Simulation summary

Formula  Space group  Functional  Remark  Result
Ta₃Ni  Pm-3n  DFT (LDA)  -  volume per atom 15.7 Å³/atom
InGa₅As₆  P31m  DFT-PBEsol  without LO-TO splitting  highest phonon wavenumber at q = 0 (without LO–TO splitting) 267 cm^-1